Task: estimate the MACE-MPA-0 (machine-learned potential) result for Zr substituting for Hf in HfOs2 in P63/mmc (1 in 12).
Answer: energy of substitution 0.08 eV

Task: estimate the DFT-LDA result for a neutral Mo vacancy (next to 6 Se) in MoSeS in P-3m1 (36-atom cell).
Answer: theoretical energy separation between the highest filled and lowest empty states 0.000 eV

Q: What does GGA-PBEsol give for the (10-10) face of ZrN in P6_3/mmc, no. 194 (11.0 Å slab)?
A: The workfunction is 4.04 eV.
Experiment gives ZrN (Fm-3m) a work function of 3.9 eV.

Q: What does DFT-LDA give for Al2InGaO6 in R3?
A: The ρ is 5.886 g/cc, the avg. NN distance rNN is 1.894 Å, the unit cell dimension a is 4.975 Å, the cell parameter along the c axis is 13.21 Å, the mean bond length at the Ga site for 6-fold coordination is 1.997 Å and the mean bond length at the In site for 6-fold coordination is 2.156 Å.